When Pt on Ti's site in rutile TiO2 (space group P42/mnm) (charge +2, spin 1, about C1 symmetry, nucleus: Ti with 6 O at 1.81 to 2.14 Å, 2.14 Å from the atom with the most spin, mean of 2 alike) is calculated with hybrid DFT (HSE06) (remark: hardly checked against measurements for such a metal), the principal ⁴⁷Ti hyperfine value (smallest in size) is 1.06 MHz, the principal ⁴⁷Ti hyperfine value (middle in size) is 1.32 MHz, the principal ⁴⁷Ti hyperfine value (largest in size) is 1.37 MHz and the core-polarization part of the isotropic ⁴⁷Ti hyperfine coupling is -0.35 MHz.